With transition-state theory on rev-vdW-DF2//r²SCAN+rVV10, we obtain for the reaction O-H* + TiF4 → O-TiF3* + HF (first ligand exchange) on hydroxylated α-cristobalite SiO2(101) (single silanols, 4.9 OH/nm²) (A_cell = 1.63 nm²) (remark: r2SCAN+rVV10 missed its lab check on barriers; the products lie above the transition state) a common logarithm of the rate coefficient in s⁻¹ for reaction from the adsorbed state at T = 300 °C of 6.4 and a common logarithm of the rate coefficient in s⁻¹ for reaction from the adsorbed state at T = 400 °C of 7.2. Calculations on the reaction Cl* + H* → HCl(g) (recombinative desorption; both atoms leave one Ge atom) with both atoms from the first of two neighbouring top atoms that aren't dimerised (GeH-Cl and GeH-H) on otherwise H-covered Si(001)-2×1, with its top three layers of Ge (in-plane supercell area 2.36 nm²) with transition-state theory on rev-vdW-DF2//r²SCAN+rVV10 (remark: r2SCAN+rVV10 missed its lab check on barriers) yield a log k (base 10, s⁻¹), 400 °C of 2.5, a log k (base 10, s⁻¹), 600 °C of 5.1, a log k (base 10, s⁻¹), 800 °C of 6.8 and a log k (base 10, s⁻¹), 1000 °C of 7.9. Calculations on the reaction SiH2(g) + NH2* → NH(SiH3)* (insertion in a surface bond) at a surface Ga atom on H-terminated GaN(0001) apart from the reaction site (H on 3 of every 4 surface atoms, including a neighbouring Ga, 1.05 nm² slab cell) with transition-state theory on rev-vdW-DF2//r²SCAN+rVV10 (remark: not checked against measurements; a higher saddle may lie on the way; the surface rearranged as it relaxed) yield a log10 of the rate coefficient in s⁻¹ for crossing the barrier out of the adsorbed state at 700 °C of -1.0, a log10 of the rate coefficient in s⁻¹ for crossing the barrier out of the adsorbed state at 900 °C of 1.6 and a log10 of the rate coefficient in s⁻¹ for crossing the barrier out of the adsorbed state at 1100 °C of 3.5. Calculations on the reaction H* + H* → H2(g) (recombinative desorption) at the two atoms of one dimer (Si-H and C-H) on Si(001)-(2×1) with no spectator adsorbates around the reaction site (in-plane supercell area 2.36 nm²) with transition-state theory on r²SCAN+rVV10 (remark: this method missed its lab check on barriers) yield a log k (base 10, s⁻¹), 400 °C of -6.4, a log k (base 10, s⁻¹), 600 °C of -1.8, a log k (base 10, s⁻¹), 800 °C of 1.1 and a log k (base 10, s⁻¹), 1000 °C of 3.1. With transition-state theory on r²SCAN+rVV10, we obtain for the etch step *NbO + *F → NbOF(g) (the Nb is an adatom, and takes F from the terrace) on Nb(110) with 7.3×10¹⁴ cm⁻² F adsorbed on the terrace (1.23 nm² slab cell) (remark: not checked against measurements; the products lie above the transition state) a base-10 logarithm of the rate constant over the barrier, in s⁻¹, at 25 °C of 5.8, a base-10 logarithm of the rate constant over the barrier, in s⁻¹, at 250 °C of 8.9 and a base-10 logarithm of the rate constant over the barrier, in s⁻¹, at 600 °C of 10.6. Calculations on the reaction Cl* + H* → HCl(g) (recombinative desorption) at neighbouring atoms of two dimers in one row (Si-Cl and Si-H) on Si(001)-(2×1) with H on the surrounding sites and one subsurface As atom right under the reaction site (in-plane supercell area 2.36 nm²) with transition-state theory on HSE06-D3(BJ)//r²SCAN+rVV10 (remark: r2SCAN+rVV10 missed its lab check on barriers; its electronic state is in doubt; the products lie above the transition state) yield a log k (base 10, s⁻¹), 400 °C of -1.0, a log k (base 10, s⁻¹), 600 °C of 2.3, a log k (base 10, s⁻¹), 800 °C of 4.4 and a log k (base 10, s⁻¹), 1000 °C of 5.8. Calculations on the ligand transfer F* + Ga(CH3)3 → CH3* + GaF(CH3)2, which hands CH3 to a top Al atom (originally bonded to 3 O and 3 F) on fluorinated α-Al2O3(0001) with 15.3 F/nm² (1.37 nm² slab cell) with transition-state theory on ωB97M-V//r²SCAN+rVV10 (remark: r2SCAN+rVV10 missed its lab check on barriers; the products lie above the transition state) yield a log10 of the unimolecular rate constant in s⁻¹ at 150 °C, adsorbed state to transition state of -6.6, a log10 of the unimolecular rate constant in s⁻¹ at 250 °C, adsorbed state to transition state of -3.0 and a log10 of the unimolecular rate constant in s⁻¹ at 350 °C, adsorbed state to transition state of -0.5. With transition-state theory on rev-vdW-DF2//r²SCAN+rVV10, we obtain for the reaction N-H* + SiH2Cl2 → N-SiHCl2* + H2 (first ligand exchange) on (0001) face of β-Si3N4 bearing 6.0 NH2 and 6.0 NH per 100 Å² (A_cell = 1.50 nm²) (remark: r2SCAN+rVV10 missed its lab check on barriers; other bonds change too) a common logarithm of the rate coefficient in s⁻¹ for reaction from the adsorbed state at T = 300 °C of 2.7 and a common logarithm of the rate coefficient in s⁻¹ for reaction from the adsorbed state at T = 400 °C of 4.1. Calculations on the reaction SiH2Cl2(g) → SiHCl2* + H* (dissociative adsorption) at the two atoms of one dimer (bare Si and bare Si) on otherwise Br-covered Si(001)-2×1 (2.36 nm² cell) with transition-state theory on HSE06-D3(BJ)//r²SCAN+rVV10 (remark: r2SCAN+rVV10 missed its lab check on barriers) yield a log10 of the rate coefficient in s⁻¹ for crossing the barrier out of the adsorbed state at 800 °C of 10.4 and a log10 of the rate coefficient in s⁻¹ for crossing the barrier out of the adsorbed state at 1000 °C of 10.7. With transition-state theory on rev-vdW-DF2//r²SCAN+rVV10, we obtain for the reaction Ti(NMe2)4 → Ti(NMe2)3* + NMe2* (dissociative adsorption) on W(110) clean surface (in-plane supercell area 1.13 nm²) (remark: r2SCAN+rVV10 missed its lab check on barriers) a log10 of the rate coefficient in s⁻¹ for crossing the barrier out of the adsorbed state at 100 °C of 5.9, a log10 of the rate coefficient in s⁻¹ for crossing the barrier out of the adsorbed state at 200 °C of 7.5, a log10 of the rate coefficient in s⁻¹ for crossing the barrier out of the adsorbed state at 300 °C of 8.5 and a log10 of the rate coefficient in s⁻¹ for crossing the barrier out of the adsorbed state at 400 °C of 9.3. With transition-state theory on r²SCAN+rVV10, we obtain for the reaction N-H* + N-AlEt2* → (N)2AlEt* + C2H6 (later ligand exchange; following N-H* + AlEt3 → N-AlEt2* + C2H6; the grafted Al is bonded to one N and one NH2 of the surface) on NH2/H-terminated AlN(10-10), with one NH2 per surface Al and one H per surface N (in-plane supercell area 0.93 nm²) (remark: this method missed its lab check on barriers; a higher saddle may lie on the way; a lower path may exist) a log k (base 10, s⁻¹), 100 °C of -4.0, a log k (base 10, s⁻¹), 200 °C of -0.4, a log k (base 10, s⁻¹), 300 °C of 1.9 and a log k (base 10, s⁻¹), 400 °C of 3.5. With transition-state theory on RPBE//r²SCAN+rVV10, we obtain for the reaction O-H* + O-AlMeCl* → (O)2AlCl* + CH4 (later ligand exchange; following O-H* + AlMe2Cl → O-AlMeCl* + CH4; the grafted Al is bonded to one O and one OH of the surface) on amorphous InGaZnO4 with 6.9 OH/nm² (in-plane supercell area 1.16 nm²) (remark: r2SCAN+rVV10 missed its lab check on barriers; one patch of a glass that a learned potential made) a log k (base 10, s⁻¹), 100 °C of 0.0, a log k (base 10, s⁻¹), 200 °C of 2.9, a log k (base 10, s⁻¹), 300 °C of 4.8 and a log k (base 10, s⁻¹), 400 °C of 6.1. With transition-state theory on r²SCAN+rVV10, we obtain for the reaction O-H* + ZnCl2 → O-ZnCl* + HCl (first ligand exchange) on hydroxylated bixbyite In2O3(111), OH_br density = 3.4 nm⁻² (br = bridging) (in-plane supercell area 1.78 nm²) (remark: this method missed its lab check on barriers; the products lie above the transition state) a log10 of the rate coefficient in s⁻¹ for crossing the barrier out of the adsorbed state at 100 °C of -13.6, a log10 of the rate coefficient in s⁻¹ for crossing the barrier out of the adsorbed state at 200 °C of -7.8, a log10 of the rate coefficient in s⁻¹ for crossing the barrier out of the adsorbed state at 300 °C of -3.9 and a log10 of the rate coefficient in s⁻¹ for crossing the barrier out of the adsorbed state at 400 °C of -1.3. Calculations on the reaction Sn (adatom) + Ge (top layer) → Sn (top layer) + Ge (adatom) (an adatom's exchange into the top layer) on clean germanium (001) surface with a 2×1 reconstruction (in-plane supercell area 2.56 nm²) with transition-state theory on RPBE//r²SCAN+rVV10 (remark: not checked against measurements; its electronic state is in doubt) yield a log k (base 10, s⁻¹), 300 °C of 7.0, a log k (base 10, s⁻¹), 400 °C of 7.9 and a log k (base 10, s⁻¹), 500 °C of 8.5. Calculations on the etch step *RuOF2 + *F → RuOF3(g) (the Ru is an adatom, and takes F from the terrace) on Ru(0001) with 8.9 F per nm² on its terrace (1.01 nm² cell) with transition-state theory on r²SCAN+rVV10 (remark: not checked against measurements; the products lie above the transition state) yield a base-10 logarithm of the rate constant over the barrier, in s⁻¹, at 25 °C of 8.1, a base-10 logarithm of the rate constant over the barrier, in s⁻¹, at 250 °C of 10.3 and a base-10 logarithm of the rate constant over the barrier, in s⁻¹, at 600 °C of 11.4. Calculations on the etch step *ReCl3 + *Cl → ReCl4(g) (the Re is an adatom, and takes Cl from the terrace) on Re(0001) with 3.8×10¹⁴ cm⁻² Cl adsorbed on the terrace (1.05 nm² slab cell) with transition-state theory on rev-vdW-DF2//r²SCAN+rVV10 (remark: not checked against measurements; a higher saddle may lie on the way; a structure isn't fully relaxed; the path was followed in a higher electronic state; the products lie above the transition state) yield a base-10 logarithm of the rate constant over the barrier, in s⁻¹, at 25 °C of 0.8, a base-10 logarithm of the rate constant over the barrier, in s⁻¹, at 250 °C of 6.0 and a base-10 logarithm of the rate constant over the barrier, in s⁻¹, at 600 °C of 8.8.